Calculations on Y2CuSi3 [P6/mmm, hexagonal] with the RPA on formation and cohesion (on PBEsol's orbitals) yield an atomisation energy per atom within the random phase approximation (RPA) of 4.80 eV/atom and a RPA formation energy of -0.75 eV/atom.
With the RPA on formation and cohesion (on PBEsol's orbitals), we obtain for LiMg2Ga [Fm-3m, cubic] an atomisation energy per atom within the random phase approximation (RPA) of 1.90 eV/atom and a RPA formation energy of -0.19 eV/atom.
Calculations on Li2SrCu2N2 [I41/amd, tetragonal] with the RPA on formation and cohesion (on PBEsol's orbitals) yield an atomisation energy per atom within the random phase approximation (RPA) of 3.31 eV/atom and a RPA formation energy of -0.38 eV/atom.
With the RPA on formation and cohesion (on PBEsol's orbitals), we obtain for Co2AlSi2 [P-3m1, trigonal] an atomisation energy per atom within the random phase approximation (RPA) of 4.52 eV/atom.